Calculated properties

At the r²SCAN level, the (P_C–O_C) defect complex in 4H-silicon carbide (4H structure, charge state +1, at the carbon site coordinated by 4 silicon atoms at 1.89 Å) (remark: such values missed their lab check) shows an initial-state C 1s binding-energy shift from the perfect crystal (mean over 2 atoms 2.5 Å from the defect's centre) of 0.30 eV, an initial-state C 1s binding-energy shift from the perfect crystal (one atom 3.0 Å from the defect's centre) of 0.30 eV, an initial-state C 1s binding-energy shift from the perfect crystal (one atom 3.3 Å from the defect's centre) of 0.68 eV, an initial-state C 1s binding-energy shift from the perfect crystal (one atom 3.4 Å from the defect's centre) of 0.70 eV, an initial-state C 1s binding-energy shift from the perfect crystal (mean over 2 atoms 3.9 Å from the defect's centre) of 0.17 eV and an initial-state C 1s binding-energy shift from the perfect crystal (mean over 2 atoms 4.0 Å from the defect's centre) of 0.46 eV. According to r²SCAN, the (H_i–H_i) defect complex in diamond (carbon) (q = 0) (remark: such values missed their lab check) has an initial-state C 1s binding-energy shift from the perfect crystal (one atom 0.2 Å from the defect's centre) of -1.36 eV, an initial-state C 1s binding-energy shift from the perfect crystal (mean over 3 atoms 1.5 Å from the defect's centre) of -0.08 eV, an initial-state C 1s binding-energy shift from the perfect crystal (one atom 2.2 Å from the defect's centre) of -1.50 eV, an initial-state C 1s binding-energy shift from the perfect crystal (mean over 3 atoms 2.3 Å from the defect's centre) of 0.11 eV, an initial-state C 1s binding-energy shift from the perfect crystal (mean over 3 atoms 2.7 Å from the defect's centre) of 0.13 eV and an initial-state C 1s binding-energy shift from the perfect crystal (mean over 3 atoms 2.9 Å from the defect's centre) of -0.16 eV.